tetragonal La2Ni3AlGe4 (space group P-4m2), Ga substitutional on Ge (site 1 of 3), 12.5% Ga substitution
functional: HSE
density of states within about 0.4 eV of the Fermi level: 0.315 states/eV per atom

orthorhombic CsKC2 (010) (space group Pnma), 8.8 Å thick
functional: r2SCAN+SOC
remark: doubtful: it includes the strain energy of another functional's geometry
surface energy: 0.3 J/m²

monoclinic SrMg3Hf2Zr2Sb8 (space group C2/m)
functional: r²SCAN
remark: doubtful
density of states within about 0.4 eV of the Fermi level: 0.257 states/eV per atom

BaPdGe2 (space group R-3m), (10-10) surface, 12.4 Å film
functional: DFT-LDA
remark: doubtful: it includes the strain energy of another functional's geometry
surface energy: 1.1 J/m²

huntite-type YbAl3B4O12, neutral Al-site vacancy, 40-atom supercell
functional: r²SCAN
mean outward shift of the defect site's first shell of neighbours: 0.155 Å
largest shift of a host atom: 0.208 Å

cubic Ag4BiSb (space group F-43m), Sn substitutional on Bi, site fraction 1/4
functional: GGA-PBEsol
remark: doubtful
density of states within about 0.4 eV of the Fermi level: 0.354 states/eV per atom

monoclinic In3Al2NP4 (space group Cm), neutral P-site vacancy (next to 2 Al and 2 In), 30-atom supercell
functional: HSE
remark: doubtful
calculated widest gap near the Fermi level: 0.546 eV

Zn7Se6Te (space group Imm2), neutral Cu interstitial, 28-atom cell
functional: r²SCAN
largest shift of a host atom: 0.353 Å